Calculated properties

1. polar orthorhombic HfO₂ (space group 29) with cation-site Be at 3.12% and compensating O vacancies on 1.56% of the O sublattice, zero pressure, one Hf₃₁BeO₆₃ SQS: HSE06 (remark: not checked against measurements) B_H 202 GPa, polycrystalline shear modulus in the Hill approximation 107 GPa
2. monoclinic (P21/c) Hf0.5Zr0.5O2 with Ge on 3.12% of the cation sites and uncompensated vacancies on 3.12% of the O sites, stress-free, one quasi-random Zr16Hf15GeO62 cell: r2SCAN+rVV10 (remark: not checked against measurements) B_H 188 GPa, polycrystalline shear modulus in the Hill approximation 91 GPa
3. polar o-phase of Hf₀.₅Zr₀.₅O₂ (space group Pca2_1) doped with W at 12.5% of cation sites and charge-balanced by vacancies on 6.25% of cation sites, zero pressure, one Zr₁₄Hf₁₂W₄O₆₄ SQS: r2SCAN+rVV10 (remark: not checked against measurements; the polar phase is strongly distorted; uncertain, as one strain is very soft) B_H 155 GPa, polycrystalline shear modulus in the Hill approximation 68 GPa
4. tetragonal (P42/nmc) ZrO2 with Ge on 12.5% of the cation sites, with the dopants filling adjacent cation planes in turn, normal to the polar phase's b axis, stress-free, Zr28Ge4O64 cell: r2SCAN+rVV10 (remark: not checked against measurements) B_H 204 GPa, polycrystalline shear modulus in the Hill approximation 76 GPa
5. polar orthorhombic (Pca21) Hf0.5Zr0.5O2 with Sc on 12.5% of the cation sites and Nb on 12.5% of the cation sites, stress-free, one quasi-random Hf12Zr12Sc4Nb4O64 cell: r2SCAN+rVV10 (remark: not checked against measurements) B_H 203 GPa, polycrystalline shear modulus in the Hill approximation 110 GPa
6. Sn-doped polar orthorhombic (Pca2_1) ZrO₂ with Sn on 6.25% of the cation sites and uncompensated vacancies on 1.56% of the O sites, zero pressure, one Zr₃₀Sn₂O₆₃ SQS: LDA (remark: not checked against measurements) B_H 205 GPa, polycrystalline shear modulus in the Hill approximation 102 GPa
7. monoclinic (P21/c) ZrO2 with Y on 12.5% of the cation sites and Nb on 12.5% of the cation sites, stress-free, one quasi-random Zr24Y4Nb4O64 cell: r2SCAN+rVV10 (remark: not checked against measurements) B_H 147 GPa, polycrystalline shear modulus in the Hill approximation 86 GPa
8. ZrO₂ (polar orthorhombic, Pca2_1) with Ca on 3.12% of cation sites and O-site vacancies of which 1.56% of O sites are compensating and 3.12% uncompensated, zero pressure, one Zr₃₁CaO₆₁ SQS: r²SCAN (remark: not checked against measurements) B_H 197 GPa, polycrystalline shear modulus in the Hill approximation 94 GPa
9. Al,Gd-codoped polar orthorhombic (Pca2_1) Hf₀.₅Zr₀.₅O₂ with Al on 6.25% and Gd on 6.25% of the cation sites and compensating vacancies on 3.12% of the O sites, zero pressure, one Hf₁₄Zr₁₄Al₂Gd₂O₆₂ SQS: r2SCAN+rVV10 (remark: not checked against measurements; uncertain, as one strain is very soft) B_H 204 GPa, polycrystalline shear modulus in the Hill approximation 78 GPa
10. polar orthorhombic (Pca21) HfO2 with V on 3.12% of the cation sites and N on 1.56% of the anion sites, stress-free, one quasi-random Hf31VO63N cell: HSE06 (remark: not checked against measurements) B_H 204 GPa, polycrystalline shear modulus in the Hill approximation 112 GPa
11. polar orthorhombic (Pca21) HfO₂ with Lu on 6.25% of the cation sites and Nb on 6.25% of the cation sites, zero pressure, one Hf₂₈Lu₂Nb₂O₆₄ SQS: r²SCAN (remark: not checked against measurements) B_H 213 GPa, polycrystalline shear modulus in the Hill approximation 114 GPa
12. monoclinic (P21/c) ZrO2 with Y on 6.25% of the cation sites and compensating vacancies on 1.56% of the O sites, stress-free, one quasi-random Zr30Y2O63 cell: r2SCAN+rVV10 (remark: not checked against measurements) B_H 182 GPa, polycrystalline shear modulus in the Hill approximation 87 GPa
13. polar orthorhombic HfO₂ (space group 29) with cation-site Ca at 9.38% and compensating O vacancies on 4.69% of the O sublattice, zero pressure, one Hf₂₉Ca₃O₆₁ SQS: HSE06 (remark: not checked against measurements; the polar phase is strongly distorted; a more distorted form of the stress-free polar phase is lower) B_H 186 GPa, polycrystalline shear modulus in the Hill approximation 80 GPa
14. polar orthorhombic HfO₂ (space group 29) with cation-site Yb at 18.8% and compensating O vacancies on 4.69% of the O sublattice, zero pressure, one Hf₂₆Yb₆O₆₁ SQS: HSE06 (remark: not checked against measurements; the polar phase is strongly distorted; a more distorted form of the stress-free polar phase is lower) B_H 202 GPa, polycrystalline shear modulus in the Hill approximation 88 GPa
15. La,Y-codoped polar orthorhombic (Pca2_1) Hf₀.₅Zr₀.₅O₂ with La on 3.12% and Y on 3.12% of the cation sites and compensating vacancies on 1.56% of the O sites, zero pressure, one Hf₁₅Zr₁₅LaYO₆₃ SQS: r²SCAN (remark: not checked against measurements) B_H 202 GPa, polycrystalline shear modulus in the Hill approximation 103 GPa
16. polar orthorhombic (Pca21) Hf0.5Zr0.5O2 with Er on 6.25% of the cation sites and compensating vacancies on 1.56% of the O sites, stress-free, one quasi-random Hf15Zr15Er2O63 cell: r2SCAN+rVV10 (remark: not checked against measurements) B_H 215 GPa, polycrystalline shear modulus in the Hill approximation 106 GPa
17. polar orthorhombic (Pca21) HfO2 with Dy on 18.8% of the cation sites and compensating vacancies on 4.69% of the O sites, stress-free, one quasi-random Hf26Dy6O61 cell: r2SCAN+rVV10 (remark: not checked against measurements; the polar phase is strongly distorted) B_H 216 GPa, polycrystalline shear modulus in the Hill approximation 93 GPa
18. tetragonal P42/nmc Hf₀.₇₅Zr₀.₂₅O₂, zero pressure, one Hf₂₄Zr₈O₆₄ SQS: r2SCAN+rVV10 (remark: not checked against measurements) B_H 206 GPa, polycrystalline shear modulus in the Hill approximation 75 GPa
19. polar orthorhombic HfO₂ (space group 29) with cation-site Cr at 12.5% and compensating O vacancies on 3.12% of the O sublattice, zero pressure, one Hf₂₈Cr₄O₆₂ SQS: LDA (remark: not checked against measurements) B_H 225 GPa, polycrystalline shear modulus in the Hill approximation 100 GPa
20. polar orthorhombic Hf₀.₂₅Zr₀.₇₅O₂ (space group 29) with cation-site Ba at 6.25% and compensating O vacancies on 3.12% of the O sublattice, zero pressure, one Zr₂₃Hf₇Ba₂O₆₂ SQS: HSE06 (remark: not checked against measurements) B_H 174 GPa, polycrystalline shear modulus in the Hill approximation 91 GPa
21. polar orthorhombic Hf₀.₅Zr₀.₅O₂ (space group 29) with cation-site Sb at 12.5% and compensating O vacancies on 3.12% of the O sublattice, zero pressure, one Hf₁₄Zr₁₄Sb₄O₆₂ SQS: r²SCAN (remark: not checked against measurements; uncertain, as one strain is very soft) B_H 145 GPa, polycrystalline shear modulus in the Hill approximation 70 GPa
22. polar orthorhombic (Pca21) Hf0.5Zr0.5O2 with Gd on 6.25% of the cation sites and compensating vacancies on 1.56% of the O sites, stress-free, one quasi-random Hf15Zr15Gd2O63 cell: r²SCAN (remark: not checked against measurements) B_H 205 GPa, polycrystalline shear modulus in the Hill approximation 102 GPa
23. tetragonal (P42/nmc) ZrO2 with Ge on 6.25% of the cation sites, with the dopants filling adjacent cation planes in turn, normal to the polar phase's c axis, stress-free, Zr30Ge2O64 cell: r2SCAN+rVV10 (remark: not checked against measurements) B_H 193 GPa, polycrystalline shear modulus in the Hill approximation 71 GPa
24. polar orthorhombic (Pca21) Hf0.5Zr0.5O2 with Ce on 9.38% of the cation sites, stress-free, one quasi-random Zr15Hf14Ce3O64 cell: r2SCAN+rVV10 (remark: not checked against measurements) B_H 216 GPa, polycrystalline shear modulus in the Hill approximation 106 GPa